We ran DFT-r2SCAN on intermetallic Nb$_{12}$PdIn$_3$ (Pmmm) and found that its shortest Nb–Nb distance is 2.47 Å, its first-neighbor distance r(Nb–Pd) is 2.89 Å and its first-neighbor distance r(Nb–In) is 2.92 Å. When the sodium lithium rhenium chloride NaLiReCl$_6$ (P$\bar{3}$1c) is calculated with DFT-r2SCAN, the first-neighbor distance r(Re–Cl) is 2.37 Å, the first-neighbor distance r(Li–Cl) is 2.54 Å and the first-neighbor distance r(Na–Cl) is 2.82 Å. When the potassium mercury niobium bromide KHgNbBr$_6$ (P$\bar{3}$1c) is calculated with r2SCAN+rVV10, the first-neighbor distance r(Nb–Br) is 2.54 Å, the first-neighbor distance r(K–Br) is 3.28 Å and the first-neighbor distance r(Hg–Br) is 3.35 Å. We ran DFT-r2SCAN on As2 O7 Pt2 (Fd$\bar{3}$m) and found that its first-neighbor distance r(Pt–O) is 1.99 Å and its first-neighbor distance r(As–O) is 2.16 Å. We ran DFT-r2SCAN on intermetallic YNi$_5$Sn$_2$ (Immm) and found that its shortest Ni–Ni distance is 2.39 Å, its first-neighbor distance r(Ni–Sn) is 2.52 Å and its first-neighbor distance r(Y–Ni) is 2.99 Å. When the vanadium platinum arsenide V$_6$PtAs (Pm$\bar{3}$) is calculated with DFT-r2SCAN, the shortest V–V distance is 2.37 Å, the first-neighbor distance r(V–As) is 2.66 Å and the first-neighbor distance r(V–Pt) is 2.67 Å. When the copper magnesium fluoride CuMg$_2$F$_6$ (Cmce) is calculated with r2SCAN+U, the first-neighbor distance r(Cu–F) is 1.90 Å and the first-neighbor distance r(Mg–F) is 1.94 Å. We ran r2SCAN+rVV10 on the gadolinium yttrium bromide GdYBr$_6$ (C2) and found that its first-neighbor distance r(Y–Br) is 2.79 Å and its first-neighbor distance r(Gd–Br) is 2.82 Å. We ran r2SCAN+rVV10 on K2Np3SnS8 (R3m) and found that its first-neighbor distance r(Np–S) is 2.62 Å, its first-neighbor distance r(Sn–S) is 2.62 Å and its first-neighbor distance r(K–S) is 3.02 Å. We ran r2SCAN+rVV10 on the cesium magnesium indium chloride Cs$_2$Mg$_2$InCl$_7$ (I4/mmm) and found that its first-neighbor distance r(Mg–Cl) is 2.48 Å, its first-neighbor distance r(Cs–Cl) is 3.47 Å and its first-neighbor distance r(In–Cl) is 3.47 Å. We ran DFT-r2SCAN on the palladium gallium fluoride PdGaF$_5$ (Immm) and found that its first-neighbor distance r(Ga–F) is 1.85 Å and its first-neighbor distance r(Pd–F) is 2.11 Å. We ran DFT-r2SCAN on Li2 Sb1 Se3 (C2/m) and found that its first-neighbor distance r(Li–Se) is 2.63 Å and its first-neighbor distance r(Sb–Se) is 2.76 Å. When Cs2CeCu3F12 (No. 166) is calculated with DFT-r2SCAN, the first-neighbor distance r(Cu–F) is 1.90 Å, the first-neighbor distance r(Ce–F) is 2.17 Å and the first-neighbor distance r(Cs–F) is 3.26 Å. When Au1 I4 K1 O12 (C2) is calculated with DFT-r2SCAN, the first-neighbor distance r(I–O) is 1.79 Å, the first-neighbor distance r(Au–O) is 1.98 Å and the first-neighbor distance r(K–O) is 2.76 Å. We ran DFT-r2SCAN on Y3NiAl2 (Pnma) and found that its first-neighbor distance r(Ni–Al) is 2.54 Å, its first-neighbor distance r(Y–Ni) is 2.83 Å and its first-neighbor distance r(Y–Al) is 2.98 Å. When B4 Ba1 La3 O12 (R32) is calculated with DFT-r2SCAN, the first-neighbor distance r(B–O) is 1.37 Å, the first-neighbor distance r(La–O) is 2.37 Å and the first-neighbor distance r(Ba–O) is 2.71 Å. When the manganese neptunium bromide MnNpBr$_5$ (C2/c) is calculated with r2SCAN+U, the first-neighbor distance r(Mn–Br) is 2.52 Å and the first-neighbor distance r(Np–Br) is 2.90 Å. When intermetallic MgNi$_6$In$_6$ (Immm) is calculated with DFT-r2SCAN, the shortest Ni–Ni distance is 2.62 Å, the first-neighbor distance r(Ni–In) is 2.65 Å and the first-neighbor distance r(Mg–In) is 2.80 Å. When the potassium lutetium selenide KLu$_5$Se$_8$ (C2/m) is calculated with r2SCAN+rVV10, the first-neighbor distance r(Lu–Se) is 2.73 Å and the first-neighbor distance r(K–Se) is 3.60 Å. When intermetallic Y$_4$Pd$_{12}$Al (Im$\bar{3}$m) is calculated with DFT-r2SCAN, the first-neighbor distance r(Pd–Al) is 2.38 Å, the shortest Pd–Pd distance is 2.77 Å and the first-neighbor distance r(Y–Pd) is 2.96 Å. When CaRhAs2 (I4/mmm) is calculated with DFT-r2SCAN, the first-neighbor distance r(Rh–As) is 2.45 Å, the shortest As–As distance is 2.83 Å and the first-neighbor distance r(Ca–As) is 2.99 Å. We ran r2SCAN+U+rVV10 on the cesium lead manganese chloride Cs$_3$PbMn$_2$Cl$_9$ (P$\bar{3}$m1) and found that its first-neighbor distance r(Mn–Cl) is 2.52 Å, its first-neighbor distance r(Pb–Cl) is 2.82 Å and its first-neighbor distance r(Cs–Cl) is 3.68 Å. When Ba2ZnGa3Al4 (P-4m2) is calculated with DFT-r2SCAN, the first-neighbor distance r(Ga–Al) is 2.65 Å, the first-neighbor distance r(Zn–Al) is 2.65 Å and the first-neighbor distance r(Ba–Ga) is 3.45 Å. We ran r2SCAN+rVV10 on Tl2ScNpSe4 (P2/m) and found that its first-neighbor distance r(Sc–Se) is 2.75 Å, its first-neighbor distance r(Np–Se) is 2.90 Å and its first-neighbor distance r(Tl–Se) is 3.22 Å. We ran DFT-r2SCAN on Heusler Ru$_2$MnSi and found that its first-neighbor distance r(Ru–Mn) is 2.55 Å and its first-neighbor distance r(Ru–Si) is 2.55 Å. When the cobalt platinum selenide Co$_2$PtSe$_4$ (Fd$\bar{3}$m) is calculated with DFT-r2SCAN, the first-neighbor distance r(Co–Se) is 2.38 Å and the first-neighbor distance r(Pt–Se) is 2.42 Å. When intermetallic YZr$_3$Al$_8$ (P3m1) is calculated with DFT-r2SCAN, the shortest Al–Al distance is 2.60 Å, the first-neighbor distance r(Zr–Al) is 3.11 Å and the first-neighbor distance r(Y–Al) is 3.13 Å. We ran DFT-r2SCAN on PbMnPaO6 (C2) and found that its first-neighbor distance r(Mn–O) is 1.93 Å, its first-neighbor distance r(Pa–O) is 2.12 Å and its first-neighbor distance r(Pb–O) is 2.13 Å. We ran r2SCAN+rVV10 on SnGe2Cl6 (C2/c) and found that its first-neighbor distance r(Ge–Cl) is 2.29 Å and its first-neighbor distance r(Sn–Cl) is 2.59 Å. We ran r2SCAN+rVV10 on SnGeS2 (Pmc21) and found that its first-neighbor distance r(Ge–S) is 2.40 Å and its first-neighbor distance r(Sn–S) is 2.62 Å. We ran DFT-r2SCAN on Fe1 I1 Na2 O6 (P2$_1$/c) and found that its first-neighbor distance r(I–O) is 1.88 Å, its first-neighbor distance r(Fe–O) is 2.00 Å and its first-neighbor distance r(Na–O) is 2.32 Å. When YMgFe (Cmcm) is calculated with DFT-r2SCAN, the shortest Fe–Fe distance is 2.41 Å, the first-neighbor distance r(Y–Fe) is 2.92 Å and the first-neighbor distance r(Mg–Fe) is 2.97 Å.